HSE06 predicts that In3Ga3Sb4As2 (space group P3m1, trigonal) has a calculated band gap E_g of 0.00 eV.